First-principles data

Calculations on the reaction Hf(NEtMe)4 → C12H31HfN4* + H* (by C-H scission; Hf(NEtMe)4 = tetrakis(ethylmethylamido)hafnium) at a full inhibitor layer of acetylacetone (enol) (bound by Hacac → C5H7O2* + ½ H2; 2.5 per nm²), less one molecule per cell, on bare (0001) face of ruthenium (1.57 nm² supercell) with optB88-vdW//r2SCAN+rVV10 (remark: not checked against measurements; a product has no bond to the surface, and might desorb) yield a reaction energy (from the separated reactants to the adsorbed products) of -0.92 eV. Calculations on a free-standing (010) film of 6 cation layers cut from monoclinic (P21/c) HfO2 (with 1 HCl taken up on each face per 26 Å² cell) with r2SCAN on r2SCAN+rVV10 geometries (remark: not checked against measurements) yield a surface energy (mean of both faces, relative to the crystal and free HCl at 0 K) of 0.86 J/m2, an energy relative to the bulk monoclinic (P21/c) phase and free HCl at 0 K of 235.5 meV per cation and an energy change from the bare film (per HCl taken up, negative if favorable) of -1.158 eV. With PBE0-D3(BJ)//ωB97X-D3(BJ), we obtain for the gas-phase ion-pair formation e⁻ + HfCp2(NH2) → HfCp(NH2)⁺ + Cp⁻ + e⁻ (remark: not checked against measurements) a thermochemical threshold energy at 0 K of 8.77 eV. Calculations on surface-bound Si(CH3)(OC(CH3)(CHC(CH3)(O))) on Co(0001) with rev-vdW-DF2 yield a longest C-C bond length within the adsorbate of 1.51 Å. Calculations on a Zn atom (bonded to 4 O; 3.55 Å from the defect) at an O vacancy (charge +2; the missing O was bonded to 1 In and 2 Ga; nearest metals In at 2.3 Å, Ga at 2.5 Å, Zn at 2.9 Å, Ga at 3.1 Å and Ga at 3.5 Å) in low-density amorphous InGaZnO4 (5.53 g/cm³) with r²SCAN (remark: not checked against measurements; a learned potential made the glass; without the cell's charged background, about 0.2 eV higher per unit of positive charge; with the core hole its sign may differ) yield an initial-state Zn 1s binding-energy shift (relative to its element's mean in the defect-free film) of -0.38 eV and an initial-state Zn 1s binding-energy shift (relative to the same atom without the defect) of -0.10 eV. Calculations on the aqueous cleavage of the B-O bond of [B(OH)F2-OSiH3]⁻ (a cluster model of borosilicate glass) by water (3 further explicit waters, in pure water, dissociative path) with r2SCAN-D4/SMD//B3LYP-D4 (remark: this method missed its lab check; the change with temperature is unreliable; rough, as its top isn't a saddle) yield a log10 of the Eyring rate per bond in s⁻¹ (80 °C, in pure water) of -1.8 and a log10 of the Eyring rate per bond in s⁻¹ (160 °C, in pure water) of -0.5. With rev-vdW-DF2//r2SCAN+rVV10, we obtain for the reaction GaCH3(g) + NH2* → NH(GaH(CH3))* (insertion in a surface bond) at a surface Al atom on otherwise H-terminated AlN(0001) (0.75 ML H coverage, H on an adjacent Al, 1.00 nm² surface cell) (remark: not checked against measurements; a higher saddle may lie on the way; the surface rearranged as it relaxed) a transition-state energy (relative to the separated reactants) of 0.20 eV and a reverse barrier of 2.03 eV. With ωB97M-V//ωB97X-D3(BJ), we obtain for gas-phase dissociative attachment (e + TiCl(OH)3 → OH + TiCl(OH)2⁻) (remark: not checked against measurements; unsure, as CCSD(T) disagrees; a ground state's spin is unsure) a thermochemical threshold energy at 0 K of 3.60 eV.